Calculated properties

compound	system	theory	remark	instantaneous depth of the bombarding particle 38.6 fs into the trajectory [Å]
bare Ru(0001)	one impact of a neutral 25 eV Cl atom, incident along the normal, aimed at a point 0.1 Å from the highest Ru atom, on a line that passes 0.10 Å from Ru at the top and 1.48 Å from Ru 2.0 Å below the top, slab at 0 K, depths below the host's highest atom, negative above it	r²SCAN molecular dynamics	one trajectory, not a mean	-2.32